Computed values

Calculations on a neutral Ti atom interacting with a neutral Ag atom in vacuum (lowest electronic state found) with scalar-relativistic r2SCAN yield a highest occupied molecular orbital energy at a separation of 1.2 Å of -3.44 eV, a highest occupied molecular orbital energy at a separation of 1.3 Å of -3.35 eV, a highest occupied molecular orbital energy at a separation of 1.4 Å of -3.45 eV, a highest occupied molecular orbital energy at a separation of 1.5 Å of -3.45 eV, a highest occupied molecular orbital energy at a separation of 1.6 Å of -3.39 eV and a highest occupied molecular orbital energy at a separation of 1.8 Å of -3.64 eV. Calculations on a Zn atom (bonded to 4 O at 1.90 to 2.02 Å) in amorphous In-Ga-Zn oxide (In:Ga:Zn = 3:1:2) (defect-free, quenched sample 6) with r2SCAN with semicore states (remark: such values missed their lab check; a learned potential made the glass) yield a C_Q (e²qQ/h) of ⁶⁷Zn of -19.9 MHz. With r2SCAN+rVV10, we obtain for a 4-atom Mo cluster on bare RuAl(110) (lowest form found, unreacted with the surface) (remark: this method missed its lab check; the program warned about an electronic state; the slab's magnetism may be an artefact) a per-atom dissociation energy of the supported cluster into isolated adatoms of 0.32 eV, an energy required to detach a single atom from the cluster onto the bare surface as an isolated adatom of 0.61 eV, an energy per atom above the bulk-metal reference of 1.15 eV, an average binding energy per atom of the supported cluster, free-atom reference (positive = bound) of 4.84 eV and a splitting energy into 2-atom + 2-atom adsorbed clusters of 1.02 eV. Calculations on the second intermediate in the aqueous cleavage of the Si-O bond of SiF3-OSi(OH)3 (a cluster model of SiO2) by HF with H3O⁺ (3 further explicit waters, etchant at 1 mol/L, its parts already together, associative path; at this point: adduct) with B3LYP-D4/C-PCM yield a distance between the central Si and the leaving O of 1.777 angstrom. With r2SCAN with a full core hole, we obtain for an O atom (neighbours Zn at 1.83 Å (which has 3 O), Ga at 1.88 Å (4 O), In at 2.08 Å (4 O); 3.21 Å from the defect) at an O vacancy (charge +2; the missing O was bonded to 2 In and 1 Zn; nearest metals Zn at 2.4 Å, Zn at 2.8 Å, In at 2.9 Å, Ga at 3.9 Å and Zn at 4.0 Å) in low-density amorphous InGaZnO4 (4.75 g/cm³) (1 eV broadening, energy scale calibrated to ZnO's measured peak) (remark: such values missed their lab check; a learned potential made the glass; includes a lasting rearrangement of the glass) an O K-edge XANES onset energy at σ = 0.25 Mb of 531.91 eV, a centroid energy of the O K-edge absorption spectrum between 528 and 548 eV of 538.82 eV, an energy of the 1st of 4 peaks in the oxygen K-edge X-ray absorption spectrum of 533.0 eV, an energy of the 2nd of 4 peaks in the O K-edge XANES of 536.8 eV, an oxygen K-edge NEXAFS peak position (3rd peak out of 4) of 542.5 eV and an O K-edge XAS peak position (4th of 4 peaks) of 546.5 eV. With CCSD(T)//ωB97X-D3(BJ), we obtain for the gas-phase dissociative electron attachment e⁻ + Ir(OMe) → Ir⁻ + OCH3 (remark: not checked against measurements) a thermochemical reaction threshold ΔE(0 K) of 1.25 eV. With ωB97M-V//r2SCAN+rVV10, we obtain for the reaction Hf(MeCp)2Me(OMe) → Hf(MeCp)2(OMe)* + Me* (Hf(MeCp)2Me(OMe) = methoxo(methyl)bis(methylcyclopentadienyl)hafnium) on a-HfO2 with a surface OH coverage of 6.7 per nm² (1.19 nm² cell) (remark: r2SCAN+rVV10 missed its lab check on barriers; a lower path may exist; one patch of a glass that a learned potential made; other bonds change too) an ETS − EIS, with the adsorbed state as initial state (IS) of 1.71 eV and a transition-state energy relative to the separated reactants of 0.05 eV. Calculations on Si on Al's site next to interstitial H in θ-Al2O3 in C2/m (in its lowest form at each charge) with HSE06 hybrid DFT (remark: not checked against measurements) yield a defect relaxation volume for q = 0 of 1.3 Å^3, a dE_f/dε for biaxial strain in the (001) plane, tension positive, q = 0 of 14 meV/% and a formation energy change per unit tensile strain under [100] uniaxial stress, defect charge 0 of -46 meV/%. With HSE06 on r2SCAN geometries, we obtain for an O atom (bonded to 3 Ga; 1.69 Å from the defect) at interstitial H (charge +1; as a hydroxyl; nearest metals Ga at 2.4 Å, Ga at 2.5 Å, Ga at 2.6 Å, Ga at 2.7 Å and Ga at 3.2 Å) in amorphous Ga2O3 (remark: such values missed their lab check; a learned potential made the glass) a C_Q (e²qQ/h) of ¹⁷O of 4.88 MHz. Calculations on a free-standing 0.64 nm thick (001) film of RhSi in Pnma (8 atomic layers, both faces Si-terminated and cut 0.93 Å above the next Rh layer, 300 K, current along [010]) with r2SCAN meta-GGA (remark: not checked against measurements) yield a ballistic conductance per width G/W at -0.2 eV relative to the Fermi level of 6.29 G₀/nm, a ballistic conductance per width G/W at -0.1 eV relative to the Fermi level of 5.91 G₀/nm, a ballistic conductance per width G/W at +0.1 eV relative to the Fermi level of 3.79 G₀/nm and a ballistic conductance per width G/W at +0.2 eV relative to the Fermi level of 4.91 G₀/nm. Calculations on a slab model of the orthorhombic Pca21 Hf0.5Zr0.5O2 (001) surface (free-standing, 6 cation layers) (polar axis c, Hf and Zr in alternate planes, with 2 H2O taken up on each face per 26 Å² cell, faces named by its polarization as cut) with r2SCAN+rVV10 (remark: not checked against measurements; the film left that phase as it relaxed, and what it became depends on the search) yield an average cation–OH bond length for 2-fold coordinated OH on the positive polar surface of 2.10 angstrom, a mean Bader charge on OH bonded to 2 cations at the positive polar face of -0.66 e, an avg. H2O–cation bond length (H2O bound to 1 cation, positive polar face) of 2.21 angstrom and an average Bader charge of H2O coordinated to 1 cation on the positively polarized surface of -0.01 e. Calculations on the CH3CHNCH3_ads → CH3CNCH3_ads + H_ads step on the Ru/Si-terminated surface of CsCl-type RuSi(110) with harmonic transition-state theory on optB88-vdW//rev-vdW-DF2 (remark: the same calculation in rev-vdW-DF2 missed its lab check on barriers) yield a 200 °C forward rate constant, log10(k/s⁻¹) of 7.9, a 300 °C forward rate constant, log10(k/s⁻¹) of 8.6, a 400 °C forward rate constant, log10(k/s⁻¹) of 9.2, a 300 °C reverse rate constant per site at unit coverages, log10(k/s⁻¹) of 7.3 and a log10 of the reactive uptake coefficient per gas-surface collision at T = 300 °C of 0.0. Calculations on the reaction MoO2(acac)2* → MoO(acac)2* + O* on Mo(110) precovered with 9.1 H per nm² (1.75 nm² cell, acac: acetylacetonate) with r2SCAN+rVV10//rev-vdW-DF2 (remark: the same calculation in rev-vdW-DF2 missed its lab check on clean surfaces' barriers; the barrier may be too high, as the path starts above the reactants' lowest state; only an estimate, as no saddle converged) yield a barrier height from the adsorbed reactant to the transition state of 0.70 eV and an energy of the activated complex relative to the reactant in the gas phase of -5.55 eV. With harmonic transition-state theory on r2SCAN+rVV10//rev-vdW-DF2, we obtain for the reaction TaCp(CO)* → Ta(Cp)* + CO* on N-terminated ε-TaN(10-11) (remark: the same calculation in rev-vdW-DF2 missed its lab check on barriers; an earlier saddle may be higher) a 200 °C forward rate constant, log10(k/s⁻¹) of -2.8, a 300 °C forward rate constant, log10(k/s⁻¹) of 0.1, a 400 °C forward rate constant, log10(k/s⁻¹) of 2.1 and a 300 °C reverse rate constant per site at unit coverages, log10(k/s⁻¹) of 9.5. Calculations on gaseous Pt(CO)2(PF3)⁺ (doublet, cation of: dicarbonyl(trifluorophosphine)platinum) with ωB97X-D3(BJ) yield a vibrational zero-point energy of 0.738 eV. Calculations on one Ne atom in hydrogenated amorphous silicon, with 10% H (modelled as H12Si108) (at one cell's lowest site, centred 2.27 Å from the nearest atom of the undisturbed glass, closest contact Ne to H 2.35 Å, at rest) with r2SCAN+rVV10 (remark: a learned potential made the glass) yield a Bader atomic charge Q(Ne) of -0.04 e, a largest shift in position of a host atom of 0.09 angstrom and a deformation energy of the glass of 0.01 eV. Calculations on a Zn atom (bonded to 4 O; 3.62 Å from the defect) at an O vacancy (charge 0; the missing O was bonded to 1 In and 2 Zn; nearest metals Zn at 1.6 Å, Zn at 1.7 Å, In at 1.9 Å, Zn at 3.0 Å and Zn at 3.0 Å) in amorphous mixed oxide of indium, gallium and zinc in the atomic proportions 1:3:6 with r2SCAN meta-GGA (remark: not checked against measurements; a learned potential made the glass; with the core hole its sign may differ) yield an initial-state Zn 1s core-level binding energy shift relative to the Zn average in the defect-free film of 0.01 eV and an initial-state ΔBE(Zn 1s) vs. the same atom without the defect of -0.12 eV. With ωB97X-D3(BJ), we obtain for the transition state of the gas-phase ligand exchange Ru(Me-amd)2(CO)2 + AlH3 → RuH(Me-amd)(CO)2 + AlH2(Me-amd) (singlet path, step 1 of 2; Me-amd: N,N'-dimethylacetamidinate) a length of the Ru–N bond that is cleaved in the reaction of 2.08 angstrom, a Ru–N Mayer BO (bond cleaved in the reaction) of 0.67, a length of the Al–H bond that is cleaved in the reaction of 1.63 angstrom, an Al–H Mayer BO (bond cleaved in the reaction) of 0.80, a d(Ru–H) for the bond formed by the reaction of 2.61 angstrom and a Mayer bond order of the new Ru–H bond made by the reaction of 0.11. Calculations on an O vacancy near the interface of amorphous SiO2 on amorphous InGaZnO4 (1.3 Å into the amorphous InGaZnO4 from interface 1, at a site bonded to 1 Ga + 2 In) with HSE06 hybrid DFT (remark: one site in one model; a metastable level; the glass itself may hold the carrier; not converged with the cell's size; this method missed its lab check) yield a thermodynamic transition level ε(+1/0) relative to the valence band maximum of amorphous InGaZnO4 of 2.14 eV, a trap level (+1/0) below EC of a-InGaZnO4 of 0.48 eV, a thermodynamic transition level ε(+1/0) relative to the valence band maximum of amorphous SiO2 of 2.52 eV and a trap level (+1/0) below EC of a-SiO2 of 4.96 eV. Calculations on the reaction Cu(acac)2 → Cu(acac)* + acac* (dissociative adsorption) on bare Rh(111) (0.99 nm² cell) with transition-state theory on r2SCAN+rVV10 (remark: this method missed its lab check on barriers; a higher saddle may lie on the way; crowded by its periodic images; r2SCAN+rVV10's magnetism here may be an artefact; the saddle covers only a later part of the step) yield a base-10 logarithm of the rate constant (s⁻¹) at 100 °C, with the start of the path as the reference state of 5.2, a base-10 logarithm of the rate constant (s⁻¹) at 200 °C, with the start of the path as the reference state of 6.8, a base-10 logarithm of the rate constant (s⁻¹) at 300 °C, with the start of the path as the reference state of 7.9 and a base-10 logarithm of the rate constant (s⁻¹) at 400 °C, with the start of the path as the reference state of 8.6. Calculations on nitrogen substituting for oxygen in amorphous gallium zinc oxide with Ga:Zn = 1:1 (charge +1, as N bonded to an O, with O bonded to Ga at 1.95 Å, Zn at 1.98 Å, and N bonded to Ga at 1.90 Å, Zn at 1.92 Å, Zn at 2.01 Å) with r2SCAN meta-GGA (remark: a learned potential made the glass) yield a d_O-N of 1.515 angstrom, a highest defect-mode frequency in the harmonic, fixed-host approximation of 800 cm-1, a Bader effective charge of that O of -0.89 e and a Bader effective charge of that N of -0.90 e. With r2SCAN meta-GGA, we obtain for an In atom (with a share of the trapped electrons; neighbours O at 2.16, 2.16 and 2.28 Å; nearest metal Zn at 2.73 Å; 3.01 Å from the defect) at interstitial H (charge -1; as a hydroxyl; nearest metals In at 2.6 Å, Zn at 2.7 Å, In at 2.8 Å, Zn at 2.8 Å and Zn at 2.9 Å) in amorphous indium zinc oxide with an atomic In:Zn ratio of 1:2 (remark: such values missed their lab check, which had only other elements; a learned potential made the glass; metals trap two of the electrons, and in HSE06 such forms are almost never as stable as charge +1; includes a lasting rearrangement of the glass; the sign means little, as η is near 1) a ¹¹⁵In nuclear quadrupole coupling constant (C_Q) of 299 MHz and an asymmetry parameter η of the electric field gradient tensor of 0.86. With r2SCAN+rVV10, we obtain for the reaction N-H* + RuCpEt(CO)2 → N-RuEt(CO)2* + CpH (RuCpEt(CO)2 = dicarbonyl(cyclopentadienyl)(ethyl)ruthenium) on amorphous Si3N4 with 4.3 NH2 and 4.3 NH per nm² (1.16 nm² cell) (remark: one patch of a glass that a learned potential made; the slab has a lower form) an atoms-in-molecules (AIM) charge of the reacting N atom at the transition state of -2.02 e, an atoms-in-molecules (AIM) charge of the reacting H atom at the transition state of 0.32 e and an atoms-in-molecules (AIM) charge of the reacting Ru atom at the transition state of 1.00 e. Calculations on a C atom (in C2H6N; bonded to 3 H and N; one of 2 alike) of the adsorbed product of the step Hf(NMe2)4 → Hf(NMe2)3* + NMe2* on pristine (-111) facet of m-ZrO2 (coverage 0.75 per nm²) with PBEsol ΔSCF on r2SCAN+rVV10 geometries (remark: not checked against measurements; the product may have lower forms) yield a C 1s binding energy shift relative to C bonded to 3 H and one N in gas-phase TDMAH of -1.14 eV.